| Crystal | Space group | Case | Method | Shear elastic modulus [GPa] | Tensile modulus [GPa] | observed |
|---|---|---|---|---|---|---|
| Mg2GaPN4 | No. 31 | - | r2SCAN | 90 | 231 | - |
| La2Ce2O7 | No. 227 | - | r²SCAN+rVV10 | 66 | 171 | - |
| Ca3Fe2Hf2SiO12 | I41/acd | - | r²SCAN+U | 68 | 174 | - |
| Ba2Cr2Ti4O13 | No. 12 | - | r²SCAN+U | 75 | 192 | - |
| Fe3Co4Ga | No. 123 | - | r2SCAN | 114 | 290 | - |
| CaSiTeO6 | No. 149 | - | r2SCAN | 71 | 180 | - |
| Sc3CoSi2 | No. 62 | - | r2SCAN | 51 | 128 | - |
| Mn3O2F4 | No. 136 | - | r2SCAN | 41 | 108 | - |
| 1T-TiSe2 | P-3m1 | - | r²SCAN+D4 | 23 | 57 | - |
| Zr2TiC2 | No. 12 | - | r2SCAN | 120 | 293 | - |
| hcp Zn | No. 194 | spin-restricted | r2SCAN | 43.5 | 110 | Zn (P63/mmc): Young's modulus 94 GPa (polycrystal, isotropic); Zn (hcp, P63/mmc): shear modulus 36 GPa (commercial purity) |
| CuAlTeS | No. 9 | - | r²SCAN+rVV10 | 32 | 84 | - |